{"compound": "alpha-Ti3AlC2", "system": "monocrystalline with (10-11) top facet, current flow along [-12-10], zero surface specularity", "method": "r2SCAN + a Boltzmann size-effect model", "remark": "not checked against measurements; its bulk resistivity comes from a calculation that missed its lab check", "ρ(295 K) of a square wire, w = h = 5 nm [micro-ohm cm]": 36.3, "ρ(295 K) of a square wire, w = h = 10 nm [micro-ohm cm]": 24.1, "ρ(295 K) of a square wire, w = h = 20 nm [micro-ohm cm]": 17.8}
{"compound": "GaN(0001) with adsorbed H", "system": "reaction Al(CH3)3(g) + H* → Al(CH3)2* + CH4(g) (exchange with a surface group; the molecule's C atom bonds to the surface group's H atom, and the rest of the molecule stays on the surface) at a surface Ga atom, three out of four top-layer atoms carry H, 1.05 nm² simulation cell", "method": "HSE06-D3(BJ)//r2SCAN+rVV10", "remark": "not checked against measurements; other bonds change too", "ΔE_rxn from the separated reactants to the separated products [eV]": -1.82, "reaction energy excluding product desorption (separated reactants to adsorbed products) [eV]": -1.96, "desorption energy E_des (gaseous product) [eV]": 0.14}